compound  method  remark  result
non-crystalline SiO2-Y2O3-Al2O3-B2O3 (13.2 mol% Y2O3, 6.3 mol% Al2O3 and 6.3 mol% B2O3, balance SiO2)  r²SCAN+rVV10  a learned potential made the glass  density 3.018 g/cm³; Young's modulus 76.0 GPa; mean coordination of the cations 4.50; mean bond length 1.840 Å; formation energy -3.13 eV/atom
non-crystalline Sb40Se38S22  r²SCAN+rVV10  a learned potential made the glass  density 4.764 g/cm³; Young's modulus 17.7 GPa; mean coordination 2.52; mean bond length 2.588 Å; formation energy -0.199 eV/atom
a-Co40Fe29B26Ta5  r²SCAN  a learned potential made the glass  density 8.560 g/cm³; mean coordination 12.1; mean bond length 2.418 Å; formation energy -0.0256 eV/atom
non-crystalline B2O3-Al2O3-SiO2 (33.6 mol% B2O3 and 22.7 mol% Al2O3, balance SiO2)  r²SCAN+rVV10  a learned potential made the glass  density 2.240 g/cm³; Young's modulus 60.1 GPa; mean coordination of the cations 3.66; mean bond length 1.585 Å; formation energy -2.82 eV/atom
amorphous Si20Ge15S65  a learned potential  -  density 2.000 g/cm³; number density 32.24 atoms/nm³; mean coordination 2.684
non-crystalline Se82In11Sn7  r²SCAN+rVV10  a learned potential made the glass  density 4.796 g/cm³; Young's modulus 19.5 GPa; mean coordination 2.61; mean bond length 2.531 Å; formation energy -0.155 eV/atom
amorphous Ni54Fe31B15  r²SCAN  a learned potential made the glass  density 8.127 g/cm³; mean coordination 12.1; mean bond length 2.439 Å; formation energy -0.0179 eV/atom
amorphous Ti91Si9 oxide  r²SCAN+rVV10  a learned potential made the glass  density 3.774 g/cm³; Young's modulus 127 GPa; mean coordination of the cations 5.50; mean bond length 1.915 Å; formation energy -3.25 eV/atom